DFT results

InAs, (110) film, about 9 Å thick, with N for the outermost As
functional: HSEsol
ionisation energy: 5.31 eV